Simulation summary

When the (100) surface of Cs2HfCl4Br2 (space group C2/m) (19.1 Å film) is calculated with r2SCAN, the conduction band minimum below the vacuum level is 2.19 eV.
We ran LDA on AsBiHg (11$\bar{2}$0) (space group P3m1, trigonal) (10.2 Å film) and found that its conduction band minimum below the vacuum level is 4.20 eV.
When potassium hexafluoroarsenate (11$\bar{2}$0) (space group R$\bar{3}$m, rhombohedral) (11.2 Å film) is calculated with HSE06, the conduction band minimum below the vacuum level is 3.08 eV.
We ran r2SCAN+D3(BJ)+SOC on a two-dimensional (2D) nanosheet of ordered PtS$_{1.5}$Se$_{0.5}$ (space group Cm, monoclinic) (2 layers) (remark: doubtful) and found that its conduction band minimum below the vacuum level is 5.12 eV.
When AsCuSe (100) (space group Pnma, orthorhombic) (5.8 Å film) is calculated with HSE06 (remark: doubtful), the conduction band minimum below the vacuum level is 4.54 eV.
We ran r2SCAN+rVV10 on the (010) surface of BeGeN2 (space group Pna21) (14.8 Å film) and found that its conduction band minimum below the vacuum level is 3.31 eV.
We ran LDA on a two-dimensional (2D) nanosheet of Hf$_{2}$S$_{4}$Se$_{2}$Ti and found that its conduction band minimum below the vacuum level is 5.73 eV.
We ran sX-LDA on a two-dimensional (2D) nanosheet of S$_{4}$ScTa (space group P2/m, monoclinic) (2 layers) (remark: doubtful: this k-mesh is coarse for a metal) and found that its conduction band minimum below the vacuum level is 6.29 eV.
When Ga$_{2}$In$_{3}$P$_{2}$Sb$_{3}$ (11$\bar{2}$0) (space group R3m, rhombohedral) (8.6 Å film) is calculated with HSE06, the conduction band minimum below the vacuum level is 3.69 eV.
When zinc metavanadate (110) (space group Amm2, orthorhombic) (5.6 Å film) is calculated with HSE06, the conduction band minimum below the vacuum level is 5.19 eV.
We ran r2SCAN+D3(BJ)-ATM on ordered In$_{0.5}$Ga$_{0.5}$F$_{3}$ (11$\bar{2}$0) (space group R$\bar{3}$, rhombohedral) (12.9 Å film) and found that its conduction band minimum below the vacuum level is 5.97 eV.
We ran HISS on silver chloride (11$\bar{2}$0) (space group R3m, rhombohedral) (8.4 Å film) and found that its conduction band minimum below the vacuum level is 4.32 eV. In experiments on AgCl (Fm-3m), the electron affinity is 3 eV.
We ran optPBE-vdW on lead at the scandium position in a sheet of scandium thiophosphate (1 in 6) and found that its conduction band minimum below the vacuum level is 6.36 eV.
We ran r2SCAN on Bi$_{3}$O$_{6}$Sc (010) (space group P2$_{1}$/c, monoclinic) (6.2 Å film) and found that its conduction band minimum below the vacuum level is 3.09 eV.
When the (100) surface of AgCd2GaS4 (space group I-42m) (11.5 Å film) is calculated with PBEsol, the conduction band minimum below the vacuum level is 5.03 eV.
We ran r2SCAN+D3(BJ)-ATM on the (010) surface of MgCd2STe2 (space group Cm) (6.6 Å film) and found that its conduction band minimum below the vacuum level is 3.46 eV.